Within PBEsol ΔSCF on r2SCAN+rVV10 geometries, an O atom (in CH3O3S; bonded to S, and to Si of the surface) of the adsorbed product of the step OH* + MeSO3H → O3SMe* + H2O on hydroxylated α-cristobalite SiO2(101) (single silanols, 4.9 OH/nm²) (surface coverage 0.61 nm⁻²) (remark: not checked against measurements; the product may have lower forms) is found to have an O 1s core-level shift vs. S-bonded O in gaseous MeSO3H of 0.77 eV. Within HSE06 ΔSCF on r2SCAN geometries, a hydroxyl's O at interstitial H (charge +1) in amorphous 3:1:1 indium-gallium-zinc oxide (remark: a learned potential made the glass; without the cell's charged background, about 0.2 eV higher per unit of positive charge; some sites include a lasting rearrangement of the glass) is found to have an O 1s BE shift vs. the defect-free film's O mean (average of 16 sites) of 1.62 eV, an O 1s core-level binding energy shift relative to the O average in the defect-free film (minimum over 16 sites) of 0.59 eV and a highest O 1s core-level shift among 16 sites, relative to the mean O 1s binding energy of the defect-free film of 2.05 eV. An O atom (neighbours In at 2.05 Å (which has 4 O), In at 2.16 Å (6 O), In at 2.38 Å (6 O), In at 2.41 Å (6 O); 1.82 Å from the defect) at an O vacancy (charge +2; the missing O was bonded to 3 In; nearest metals In at 2.2 Å, In at 2.4 Å, In at 2.6 Å, In at 3.2 Å and Zn at 3.3 Å) in amorphous ternary oxide containing indium and zinc in a mole ratio of 2 to 1 was studied in HSE06 ΔSCF on r2SCAN geometries (remark: not checked against measurements; a learned potential made the glass; without the cell's charged background, about 0.2 eV higher per unit of positive charge), where its O 1s core-level binding energy shift relative to the O average in the defect-free film equals 0.50 eV. Within r2SCAN ΔSCF, a pair made of a substitutional O impurity and a substitutional Mg impurity (OC–MgC) in cubic diamond (C) (charge -2, atom: O with 2 C at 1.38 Å and 1 Mg at 1.72 Å, part of the defect) (remark: such values missed their lab check) is found to have an O 1s XPS chemical shift vs. interstitial O (q = 0) of -0.92 eV, an O 1s initial-state CLS vs. O_i (q = 0) of -0.61 eV and a final-state component of the O 1s CLS (vs. O_i with q = 0) of -0.31 eV. Al on Si's site next to interstitial O in diamond cubic Si (space group Fd-3m) (charge +1, atom: O with 1 Al at 1.79 Å and 2 Si at 1.81 Å, part of the defect) was studied in HSE06 ΔSCF on r2SCAN geometries (remark: such values missed their lab check; one k-point can split like atoms by about 0.3 eV), where its O 1s XPS chemical shift vs. interstitial O (q = 0) equals 1.71 eV. An O atom (in C2H7OSi; bonded to H and Si; accepting an H bond from O, donating an H bond to O) of the adsorbed product of the step O-SiMe2(NMe2)* + H2O → O-SiMe2(OH)* + HNMe2 (earlier: SiMe2(NMe2)2 binds at O-H and loses NMe2 as HNMe2) on hydroxylated α-Al2O3(0001), with 15.3 bridging OH per nm² (coverage 0.73 per nm²) was studied in r2SCAN ΔSCF on r2SCAN+rVV10 geometries (remark: not checked against measurements; the product may have lower forms), where its oxygen 1s core-electron binding energy shift (ΔCEBE) from O bonded to 2 H in gaseous H2O equals -3.79 eV, its O 1s BE shift, initial-state part (reference: O bonded to 2 H in gas-phase H2O) equals -1.29 eV and its final-state contribution to the O 1s core-level shift relative to O bonded to 2 H in gas-phase H2O equals -2.50 eV. Within HSE06 ΔSCF on r2SCAN geometries, an O atom (neighbours Ga at 1.88 Å (which has 4 O), Ga at 2.00 Å (3 O), Zn at 2.08 Å (4 O), Zn at 2.30 Å (4 O); 2.47 Å from the defect) at an O vacancy (charge 0; the missing O was bonded to 2 Ga and 2 Zn; nearest metals Ga at 1.5 Å, Zn at 1.8 Å, Zn at 1.9 Å, Ga at 2.4 Å and Zn at 3.5 Å) in amorphous InGaZnO4 quenched at 3 K/ps (remark: not checked against measurements; a learned potential made the glass) is found to have an O 1s core-level binding energy shift relative to the O average in the defect-free film of 0.27 eV. Within r2SCAN ΔSCF on HSE06 geometries, an O atom (bonded to 2 Si at 1.65 to 1.66 Å with an angle of 148°; 1.7 Å from the defect's centre; 0.1 Å into the Si0.75Ge0.25 from the Si0.75Ge0.25/SiO2 interface at the channel's upper face) at a Si dangling bond (backed by one Ge, one O and one Si) (charge 0; spin moment 1 μB; 0.6 Å into the Si0.75Ge0.25 from the Si0.75Ge0.25/SiO2 interface at the channel's upper face) in a stack of HfO2/SiO2 on strained Si0.75Ge0.25(001) lattice-matched in plane to Si (remark: atoms' shifts narrowly missed their lab check; one small model of the interface; the alloy is an ordered stand-in; the mean of any spin-split line; includes this model's interface dipole) is found to have a ΔBE of O 1s (reference: mean line inside the a-SiO2 on top of the channel, defect absent) of -1.14 eV. Within HSE06 ΔSCF, an O atom (bonded to 2 Si at 1.54 to 1.66 Å with an angle of 160°; 2.4 Å from the defect's centre; 2.8 Å into the amorphous SiO2 from the interface) at an O vacancy (charge +2; 0.4 Å into the amorphous SiO2 from the interface) in a stack of amorphous InGaZnO4 capped with amorphous SiO2 (model no. 2) (remark: atoms' shifts narrowly missed their lab check; one small model of the interface; includes a wider rearrangement of the stack; includes this model's interface dipole) is found to have a core-level shift (CLS) of O 1s from its mean binding energy inside the pristine (defect-free) amorphous InGaZnO4 of 4.32 eV. Within PBEsol ΔSCF on r2SCAN geometries, an O atom (bonded to 3 W at 2.21 to 2.40 Å and 2 Hf at 2.29 to 2.36 Å; 1.5 Å into the monoclinic HfO2(010) from the electrode's outer plane) in a stack of monoclinic HfO2(010) between W(110) electrodes with 5.6 more O per nm² (remark: atoms' shifts narrowly missed their lab check; one small model of the interface; the shift's zero is unsure by a few tenths of an eV) is found to have an O 1s BE shift (reference: mean peak position in monoclinic HfO2(010), 3–5.5 Å from the metal) of 0.25 eV, an O 1s ΔBE (initial-state part, ref. mean BE in m-HfO2(010) at 3–5.5 Å from the metal) of 1.12 eV and a final-state contribution to the O 1s core-level shift relative to the mean line 3 to 5.5 Å from the metal in monoclinic HfO2(010) of -0.87 eV. An O atom (bonded to 1 H at 0.99 Å, 1 Ga at 1.96 Å and 1 Zn at 2.21 Å; bonded to the added H; 4.0 Å into the amorphous InGa3Zn2O8 from the interface) at W on Ga's site with added H (charge +3; spin moment 1 μB; 2.7 Å into the amorphous InGa3Zn2O8 from the interface) in a stack of amorphous Al2O3 on amorphous InGa3Zn2O8 was studied in r2SCAN ΔSCF on HSE06 geometries (remark: atoms' shifts narrowly missed their lab check; one small model of the interface; the mean of any spin-split line; includes a wider rearrangement of the stack; a lower structure may be missing), where its core-level shift (CLS) of O 1s from its mean binding energy inside the pristine (defect-free) amorphous InGa3Zn2O8 equals 1.74 eV. Within HSE06 ΔSCF, an O atom (bonded to 1 Si at 1.62 Å and 1 Hf at 2.03 Å with an angle of 124°; 2.9 Å from the defect's centre; 0.8 Å into the amorphous HfO2 from the SiO2/HfO2 interface nearest the channel's upper face) at an O vacancy (charge 0; 1.6 Å into the amorphous SiO2 from the SiO2/HfO2 interface nearest the channel's upper face) in a stack of HfO2/SiO2/Si(110) (remark: atoms' shifts narrowly missed their lab check; one small model of the interface; includes this model's interface dipole) is found to have a ΔBE of O 1s (reference: mean line inside the a-SiO2 on top of the channel, defect absent) of -1.11 eV. Within HSE06 ΔSCF, an O atom (bonded to 2 Si at 1.57 to 1.74 Å with an angle of 154°; 3.5 Å from the defect's centre; 4.7 Å into the amorphous SiO2 from the interface) at an O dangling bond (backed by one Si) (charge -1; 3.1 Å into the amorphous SiO2 from the interface) in a stack of atomistic model 4 of SiO2 on the (001) surface of silicon (remark: atoms' shifts narrowly missed their lab check; one small model of the interface) is found to have an E_B(O 1s, with defect) − E_B(O 1s, same atom without defect) of -2.32 eV. An O atom (neighbours Ga at 1.84 Å (which has 5 O), Ga at 1.89 Å (5 O), In at 2.13 Å (6 O); 2.68 Å from the defect) at an O vacancy holding two H (charge 0; as two H on metals; the missing O was bonded to 1 Ga and 3 Zn; nearest metals Zn at 1.7 Å, Zn at 1.9 Å, Zn at 1.9 Å, Ga at 2.4 Å and In at 3.5 Å) in amorphous 1:2:1 indium-gallium-zinc oxide was studied in r2SCAN ΔSCF (remark: not checked against measurements; a learned potential made the glass; includes a lasting rearrangement of the glass), where its O 1s core-level binding energy shift relative to the O average in the defect-free film equals -0.77 eV. An O atom (neighbours Ga at 1.80 Å (which has 4 O), Ga at 1.82 Å (4 O), Ga at 2.34 Å (4 O); 3.01 Å from the defect) at an O vacancy (charge 0; the missing O was bonded to 3 Ga; nearest metals Ga at 1.1 Å, Ga at 1.7 Å, Ga at 2.6 Å, Ga at 3.1 Å and Ga at 3.5 Å) in amorphous Ga2O3 (a-Ga2O3) was studied in HSE06 ΔSCF on r2SCAN geometries (remark: not checked against measurements; a learned potential made the glass), where its O 1s core-level binding energy shift relative to the O average in the defect-free film equals -0.68 eV. Within HSE06 ΔSCF on r2SCAN geometries, an O atom (neighbours In at 2.08 Å (which has 6 O), In at 2.13 Å (6 O), In at 2.27 Å (5 O), In at 2.29 Å (6 O)) in amorphous In2O3 (a-In2O3) (non-defective cell, melt-quench realization 4) (remark: not checked against measurements; a learned potential made the glass) is found to have an O 1s core-level binding energy shift relative to the O average in the defect-free film of 0.17 eV.